Ti5FeZn4 (P4/mmm) | GGA-PBEsol | lowest zone-center optical phonon frequency (negative if imaginary) 59.20 1/cm
orthorhombic Rh2PbAs (Pmc21) | GGA-PBEsol | lowest zone-center optical phonon frequency (negative if imaginary) 66.15 1/cm
tetragonal BaCaBiF (P4/nmm) | PET-MAD-S 1.6 (machine-learned potential) | lowest zone-center optical phonon frequency (negative if imaginary) 45.84 1/cm
monoclinic C2P4O4Se3 (C2/c) | SevenNet-0+D3(BJ) (machine-learned potential) | lowest zone-center optical phonon frequency (negative if imaginary) -26.45 1/cm
HgMg2S2Se (P3m1) | GGA-PBEsol | lowest zone-center optical phonon frequency (negative if imaginary) 31.48 1/cm
orthorhombic TaVB4 (Pmma) | MACE-MPA-0 (machine-learned potential) | lowest zone-center optical phonon frequency (negative if imaginary) 129.8 1/cm
Cu7Pd2 (P-31m) | PET-OMat-S (machine-learned potential) | lowest zone-center optical phonon frequency (negative if imaginary) 88.36 1/cm
rhombohedral InGeP (R3m) | PET-OMAD-S (machine-learned potential) | lowest zone-center optical phonon frequency (negative if imaginary) 42.15 1/cm
NaAuSe (P63/mmc) | PET-MAD-S 1.6 (machine-learned potential) | lowest zone-center optical phonon frequency (negative if imaginary) 27.01 1/cm
monoclinic ZnAl2SnN4 (Pm) | PET-OMAD-S (machine-learned potential) | lowest zone-center optical phonon frequency (negative if imaginary) 106.8 1/cm
orthorhombic IrCo6Pt5 (Cmmm) | GGA-PBEsol | lowest zone-center optical phonon frequency (negative if imaginary) 87.09 1/cm
CaSiN2 (P4/nmm) | MACE-MPA-0 (machine-learned potential) | lowest zone-center optical phonon frequency (negative if imaginary) 151.0 1/cm
monoclinic C4H16Cl4FeN2 (P21/c), pressure: 1 GPa | SevenNet-l3i5+D3(BJ) (machine-learned potential) | lowest zone-center optical phonon frequency (negative if imaginary) 42.78 1/cm
CoNi2 (Cmcm) | r²SCAN | lowest zone-center optical phonon frequency (negative if imaginary) 182.9 1/cm
orthorhombic NdNi2Al5 (Immm) | MACE-MPA-0 (machine-learned potential) | lowest zone-center optical phonon frequency (negative if imaginary) 86.57 1/cm
orthorhombic SiSe2 (Ibam), +3% biaxial strain parallel to (001) | DFT-LDA | lowest zone-center optical phonon frequency (negative if imaginary) 38.04 1/cm
LaZrPd2Ge2 (P-3m1) | MACE-MPA-0 (machine-learned potential) | lowest zone-center optical phonon frequency (negative if imaginary) 49.77 1/cm
monoclinic HfNbSe2Te2 (Cm) | rVV10 | lowest zone-center optical phonon frequency (negative if imaginary) 69.80 1/cm
rhombohedral Sc4AuCu2Zn (R-3m) | GGA-PBEsol | lowest zone-center optical phonon frequency (negative if imaginary) 58.64 1/cm
wurtzite SiGe (P63mc) | GGA-PBEsol | lowest zone-center optical phonon frequency (negative if imaginary) 67.34 1/cm
Ba2GaSnP (P21/m) | SevenNet-0 (machine-learned potential) | lowest zone-center optical phonon frequency (negative if imaginary) 43.52 1/cm
orthorhombic Cu3Ag (Pmm2) | SevenNet-l3i5 (machine-learned potential) | lowest zone-center optical phonon frequency (negative if imaginary) 81.13 1/cm
monoclinic Y6O3N2 (C2/m) | SevenNet-l3i5 (machine-learned potential) | lowest zone-center optical phonon frequency (negative if imaginary) 120.4 1/cm
rhombohedral Pd4Tl3 (R-3) | GGA-PBEsol | lowest zone-center optical phonon frequency (negative if imaginary) 17.56 1/cm